Simulation summary

r2SCAN+rVV10 with HSE06 band edges run on SrHCl(001) grown on Ge(110), fit 3 finished: valence offset (film less substrate) = -2.24 eV, conduction offset (film less substrate) = 2.13 eV
r2SCAN+rVV10 with HSE06 band edges run on AlInN2(110) [wurtzite (10-10)] grown on Bi2O2Se(112) finished: valence offset (film less substrate) = -0.496 eV, conduction offset (film less substrate) = 1.07 eV
r2SCAN+rVV10 with HSE06 band edges run on Ca4Sb2O(001) grown on AgGaTe2(101) finished: valence offset (film less substrate) = 0.505 eV, conduction offset (film less substrate) = 0.810 eV
r2SCAN+rVV10 with HSE06 band edges run on Ge(100) grown on BeO(11-20), fit 2 finished: valence offset (film less substrate) = 4.56 eV, conduction offset (film less substrate) = -4.36 eV
r2SCAN+rVV10 with HSE06 band edges run on GaP(100) grown on InGa3N4(010) [wurtzite (11-20)] finished: valence offset (film less substrate) = 0.604 eV, conduction offset (film less substrate) = 0.629 eV
r2SCAN+rVV10 with HSE06 band edges run on ZnTe(110) grown on cubic CdS(110) finished: valence offset (film less substrate) = 1.29 eV, conduction offset (film less substrate) = 1.21 eV
r2SCAN+rVV10 with HSE06 band edges run on MgTa2O6(100) grown on CaO(100) finished: valence offset (film less substrate) = -1.37 eV, conduction offset (film less substrate) = -2.24 eV
r2SCAN+rVV10 with HSE06 band edges run on BeSe(110) grown on Ba2ZnAs2(110) finished: valence offset (film less substrate) = -2.58 eV, conduction offset (film less substrate) = -0.358 eV
r2SCAN+rVV10 with HSE06 band edges run on LaCuOS(101) grown on c-BN(110) finished: valence offset (film less substrate) = 1.06 eV, conduction offset (film less substrate) = -1.88 eV
r2SCAN+rVV10 with HSE06 band edges run on MgV2O6(001) grown on GaF3(01-12) finished: valence offset (film less substrate) = 3.49 eV, conduction offset (film less substrate) = -0.295 eV
r2SCAN+rVV10 with HSE06 band edges run on F-43m AlAs(110) on Fm-3m K2PtCl6(110) finished: valence offset (film less substrate) = 1.62 eV, conduction offset (film less substrate) = 0.672 eV
r2SCAN+rVV10 with HSE06 band edges run on ZnO(0001)A grown on GaS(0001), fit 2 finished: valence offset (film less substrate) = -1.73 eV, conduction offset (film less substrate) = -1.49 eV
r2SCAN+rVV10 with HSE06 band edges run on MgF2(100) grown on BaHI(001) finished: valence offset (film less substrate) = -5.56 eV, conduction offset (film less substrate) = 0.582 eV
r2SCAN+rVV10 with HSE06 band edges run on GaO2H(100) grown on MgTe(10-10) finished: valence offset (film less substrate) = -3.22 eV, conduction offset (film less substrate) = -0.813 eV
r2SCAN+rVV10 with HSE06 band edges run on RbSmS2(0001) grown on SrS(100) (remark: 4f levels left out) finished: valence offset (film less substrate) = 2.64 eV, conduction offset (film less substrate) = 2.31 eV
r2SCAN+rVV10 with HSE06 band edges run on P21/c SrNb2O6(010) on Pm-3m SrTiO3(110) finished: valence offset (film less substrate) = -0.732 eV, conduction offset (film less substrate) = 0.443 eV
r2SCAN+rVV10 with HSE06 band edges run on I41/amd ThSiO4(100) on R-3m Sb2Te2Se(0001) finished: valence offset (film less substrate) = -3.39 eV, conduction offset (film less substrate) = 3.21 eV
r2SCAN+rVV10 with HSE06 band edges run on HgCdTe2(001) [zincblende (100)] grown on Ca4P2O(001) finished: valence offset (film less substrate) = 0.487 eV, conduction offset (film less substrate) = -1.12 eV
r2SCAN+rVV10 with HSE06 band edges run on Bi2O2Te(112) grown on TiO2(101) (P4_2/mnm), fit 2 finished: valence offset (film less substrate) = 2.67 eV, conduction offset (film less substrate) = -0.506 eV
r2SCAN+rVV10 with HSE06 band edges run on OsP2(101) grown on CuGaSe2(101) finished: valence offset (film less substrate) = 0.186 eV, conduction offset (film less substrate) = 0.199 eV
r2SCAN+rVV10 with HSE06 band edges run on Fddd SrN6(011) on Pn-3m Cu2O(110) finished: valence offset (film less substrate) = -1.86 eV, conduction offset (film less substrate) = 1.10 eV
r2SCAN+rVV10 with HSE06 band edges run on monoclinic HfZrO4(001) [ferroelectric hafnia (100)] grown on BaS(100) finished: valence offset (film less substrate) = -1.92 eV, conduction offset (film less substrate) = 0.736 eV
r2SCAN+rVV10 with HSE06 band edges run on F-43m YNiSb(110) on F-43m GaAs(110) finished: valence offset (film less substrate) = 0.274 eV, conduction offset (film less substrate) = -0.631 eV
r2SCAN+rVV10 with HSE06 band edges run on hexagonal MoTe2(0001) grown on AgI(111)B finished: valence offset (film less substrate) = 0.359 eV, conduction offset (film less substrate) = -0.708 eV
r2SCAN+rVV10 with HSE06 band edges run on Ca3AsN(100) grown on GaAs(110) finished: valence offset (film less substrate) = -0.646 eV, conduction offset (film less substrate) = -0.321 eV
r2SCAN+rVV10 with HSE06 band edges run on P4/nmm BiOF(001) on F-43m LiAlSi(100) finished: valence offset (film less substrate) = -4.08 eV, conduction offset (film less substrate) = -0.345 eV
r2SCAN+rVV10 with HSE06 band edges run on Pnma CaSnO3(010) on F-43m InP(110) finished: valence offset (film less substrate) = -2.27 eV, conduction offset (film less substrate) = 0.554 eV
r2SCAN+rVV10 with HSE06 band edges run on NaInSe2(10-14) grown on ZnIn2Se4(001), fit 2 finished: valence offset (film less substrate) = -0.505 eV, conduction offset (film less substrate) = -0.539 eV
r2SCAN+rVV10 with HSE06 band edges run on I4/mmm BaO2(001) on Fm-3m CdO(100) finished: valence offset (film less substrate) = -0.199 eV, conduction offset (film less substrate) = 2.78 eV
r2SCAN+rVV10 with HSE06 band edges run on P-3m1 Tm2O2S(0001) on Pnma MoO3(100) (remark: 4f levels left out) finished: valence offset (film less substrate) = 2.74 eV, conduction offset (film less substrate) = 3.67 eV
r2SCAN+rVV10 with HSE06 band edges run on Fm-3m LiCl(100) on P-4m2 CdZnTe2(100) [zincblende (110)] finished: valence offset (film less substrate) = -2.51 eV, conduction offset (film less substrate) = 3.86 eV
r2SCAN+rVV10 with HSE06 band edges run on OsAs2(010) grown on Si(110), fit 3 finished: valence offset (film less substrate) = -0.674 eV, conduction offset (film less substrate) = -0.535 eV